Calculated properties

Crystal	Space group	Method	Remark	Result
CoSi3P3	P21	r2SCAN	signs depend on the cell's orientation	ionic contribution to the Pockels coefficient r22 -0.27 pm/V; ionic contribution to the Pockels coefficient r41 -0.06 pm/V; ionic contribution to the Pockels coefficient r63 -0.03 pm/V; ionic contribution to the Pockels coefficient r52 -0.01 pm/V; ionic contribution to the Pockels coefficient r12 0.11 pm/V; ionic contribution to the Pockels coefficient r43 0.04 pm/V
HfZrON2	I4mm	r2SCAN	signs depend on the cell's orientation	ionic contribution to the Pockels coefficient r51 -0.80 pm/V; ionic contribution to the Pockels coefficient r33 0.16 pm/V; ionic contribution to the Pockels coefficient r13 -0.09 pm/V
Ga4SnO7	Pmn21	r2SCAN	signs depend on the cell's orientation	ionic contribution to the Pockels coefficient r42 -1.98 pm/V; ionic contribution to the Pockels coefficient r51 -1.52 pm/V; ionic contribution to the Pockels coefficient r13 -1.02 pm/V; ionic contribution to the Pockels coefficient r23 -0.96 pm/V; ionic contribution to the Pockels coefficient r33 -1.54 pm/V
Ba3SiO5	P-43m	r2SCAN	signs depend on the cell's orientation	ionic contribution to the Pockels coefficient r41 -2.55 pm/V
Ga2GeS	I-42d	r2SCAN	signs depend on the cell's orientation	ionic contribution to the Pockels coefficient r63 0.31 pm/V; ionic contribution to the Pockels coefficient r41 -0.02 pm/V
ordered CdTe0.25Se0.25S0.5	I-42m	r²SCAN and r²SCAN+rVV10	signs depend on the cell's orientation	ionic contribution to the Pockels coefficient r41 -0.88 pm/V; ionic contribution to the Pockels coefficient r63 -0.83 pm/V
Ag3TaSe2S2	Cmm2	r²SCAN and r²SCAN+rVV10	signs depend on the cell's orientation	ionic contribution to the Pockels coefficient r33 -0.18 pm/V; ionic contribution to the Pockels coefficient r51 0.14 pm/V; ionic contribution to the Pockels coefficient r23 -0.10 pm/V; ionic contribution to the Pockels coefficient r13 0.40 pm/V; ionic contribution to the Pockels coefficient r42 -0.28 pm/V
K2SmP2S7	C2	r²SCAN and r²SCAN+rVV10	signs depend on the cell's orientation	ionic contribution to the Pockels coefficient r22 -0.39 pm/V; ionic contribution to the Pockels coefficient r61 0.05 pm/V; ionic contribution to the Pockels coefficient r41 0.52 pm/V; ionic contribution to the Pockels coefficient r12 -0.37 pm/V; ionic contribution to the Pockels coefficient r52 0.20 pm/V; ionic contribution to the Pockels coefficient r32 0.01 pm/V
Sr3GeSe4	Pmm2	r²SCAN and r²SCAN+rVV10	signs depend on the cell's orientation	ionic contribution to the Pockels coefficient r51 69.2 pm/V; ionic contribution to the Pockels coefficient r42 14.4 pm/V; ionic contribution to the Pockels coefficient r33 2.64 pm/V; ionic contribution to the Pockels coefficient r13 -2.19 pm/V; ionic contribution to the Pockels coefficient r23 -0.10 pm/V
ZnIn4P4S	R3m	r²SCAN and r²SCAN+rVV10	signs depend on the cell's orientation	ionic contribution to the Pockels coefficient r33 0.81 pm/V; ionic contribution to the Pockels coefficient r22 -0.27 pm/V; ionic contribution to the Pockels coefficient r51 -0.07 pm/V; ionic contribution to the Pockels coefficient r13 -0.22 pm/V
K2ZnP4O12	Cc	r2SCAN	signs depend on the cell's orientation	ionic contribution to the Pockels coefficient r33 -1.08 pm/V; ionic contribution to the Pockels coefficient r13 0.65 pm/V; ionic contribution to the Pockels coefficient r42 0.52 pm/V; ionic contribution to the Pockels coefficient r21 0.23 pm/V; ionic contribution to the Pockels coefficient r51 0.21 pm/V; ionic contribution to the Pockels coefficient r53 -0.15 pm/V
4H-AlN	P63mc	r2SCAN	signs depend on the cell's orientation	ionic contribution to the Pockels coefficient r33 -1.28 pm/V; ionic contribution to the Pockels coefficient r13 0.61 pm/V; ionic contribution to the Pockels coefficient r51 0.50 pm/V
SrAl2Te4	I422	r²SCAN and r²SCAN+rVV10	signs depend on the cell's orientation	ionic contribution to the Pockels coefficient r41 -0.11 pm/V
Cd4TeSe3	Pmm2	r²SCAN and r²SCAN+rVV10	signs depend on the cell's orientation	ionic contribution to the Pockels coefficient r42 0.74 pm/V; ionic contribution to the Pockels coefficient r51 -0.67 pm/V; ionic contribution to the Pockels coefficient r23 0.60 pm/V; ionic contribution to the Pockels coefficient r13 -0.61 pm/V; ionic contribution to the Pockels coefficient r33 0.01 pm/V
Na3VOS3	Cmc21	r2SCAN	signs depend on the cell's orientation	ionic contribution to the Pockels coefficient r51 -0.56 pm/V; ionic contribution to the Pockels coefficient r42 -0.97 pm/V; ionic contribution to the Pockels coefficient r13 0.12 pm/V; ionic contribution to the Pockels coefficient r33 0.03 pm/V; ionic contribution to the Pockels coefficient r23 0.13 pm/V
ordered Hf0.875Zr0.125O2	P1	r2SCAN	signs depend on the cell's orientation	ionic contribution to the Pockels coefficient r31 -4.28 pm/V; ionic contribution to the Pockels coefficient r32 4.19 pm/V; ionic contribution to the Pockels coefficient r61 -2.53 pm/V; ionic contribution to the Pockels coefficient r62 2.48 pm/V; ionic contribution to the Pockels coefficient r12 -1.80 pm/V; ionic contribution to the Pockels coefficient r21 1.57 pm/V